| Formula | Symmetry | System | Theory | Result |
|---|---|---|---|---|
| Pd4Se | P-421c | (112) surface | the study of adsorption in HSE06 (starting from r²SCAN's structures) | adsorption energy of O by HSE06 1.79 eV |
| β-NaFeO2-type zinc germanium nitride(100) | - | - | the study of adsorption in HSE06 (starting from r²SCAN's structures) | adsorption energy of O by HSE06 2.30 eV; adsorption energy of S by HSE06 -0.15 eV; adsorption energy of O less that of S by HSE06 2.441 eV |
| Hf6BeN4(10-1) | C2/m, no. 12 | - | the study of adsorption in HSE06 (starting from r²SCAN's structures) | adsorption energy of O by HSE06 -2.615 eV |
| Be2Ge2AsP3(30-1) | C2, no. 5 | - | the study of adsorption in HSE06 (starting from r²SCAN's structures) | adsorption energy of O by HSE06 -0.17 eV |
| CuNi2Ti(001) | Pmmn, no. 59 | - | the study of adsorption in HSE06 (starting from r²SCAN's structures) | adsorption energy of O by HSE06 -1.05 eV; adsorption energy of N by HSE06 -0.86 eV; adsorption energy of N less that of O by HSE06 0.196 eV |
| CuZn2InSe4 | I-42m | (102) surface | the study of adsorption in HSE06 (starting from r²SCAN's structures) | adsorption energy of O by HSE06 2.50 eV; adsorption energy of S by HSE06 0.91 eV; adsorption energy of O less that of S by HSE06 1.59 eV |
| Hf2V3Co | R-3m | (02-21) surface | the study of adsorption in HSE06 (starting from r²SCAN's structures) | adsorption energy of O by HSE06 -3.42 eV |
| SmNbSi | P4/nmm | (100) surface | the study of adsorption in HSE06 (starting from r²SCAN's structures) | adsorption energy of O by HSE06 -3.135 eV |
| ZnSiAsP(010) | Cc, no. 9 | - | the study of adsorption in HSE06 (starting from r²SCAN's structures) | adsorption energy of O by HSE06 0.41 eV; adsorption energy of S by HSE06 -0.04 eV; adsorption energy of O less that of S by HSE06 0.448 eV |
| W2B | I4/mcm | (001) surface | the study of adsorption in HSE06 (starting from r²SCAN's structures) | adsorption energy of O by HSE06 -1.858 eV |
| Ga2Te2S(110) | Imm2, no. 44 | - | the study of adsorption in HSE06 (starting from r²SCAN+rVV10's structures) | adsorption energy of O by HSE06 1.67 eV; adsorption energy of S by HSE06 0.27 eV; adsorption energy of O less that of S by HSE06 1.404 eV |
| Ag2BaSiS4(010) | I222, no. 23 | - | the study of adsorption in HSE06 (starting from r²SCAN+rVV10's structures) | adsorption energy of O by HSE06 1.41 eV; adsorption energy of S by HSE06 0.68 eV; adsorption energy of O less that of S by HSE06 0.73 eV |